DFT results

Hf3TiSSe7 in Cm, #8, 2D sheet, 1 layer; PW91; EA 5.2 eV
gamma-Y2Si2O7 in P21/c, (010) surface, 10.8 Å film; DFT-PBEsol; EA 2.3 eV
MoSeTe in P-3m1, #164, 2D sheet, 2 layers; rev-vdW-DF2; EA 4.6 eV
AlGaN2 in P3m1, (11-20) surface, 6.3 Å film; DFT-PBE; EA 3.7 eV
copper(I) iodide (CuI) in P3m1, #156, 2D sheet, 1 layer; r²SCAN+D3(BJ); EA 2.3 eV [expt.: CuI (F-43m): electron affinity 2.1 eV]
Li4CdP2(11-20) slab in R-3m, #166, 4.4 Å film; DFT-PBE; EA 2.4 eV
In2NSb(11-20) slab in R3m, #160, 3.9 Å film; DFT-PBE; EA 3.9 eV
ordered Ge0.5Si0.5O2(010) slab in Cmmm, #65, 9.2 Å film; DFT-PBEsol; EA 5.5 eV
Ta2ZnS4 in P-3m1, #164, 2D sheet, 1 layer; DFT (LDA); EA 5.5 eV
ScN, (001) film, about 9 Å thick, with Al for the outermost Sc; HSEsol; EA 4.5 eV
strontium hydride (SrH2), (111) thin film, about 10 Å thick; RPBE; EA 2.0 eV
Al2CS(11-20) slab in R3m, #160, 10.4 Å film; hybrid DFT (HSE06); EA 3.5 eV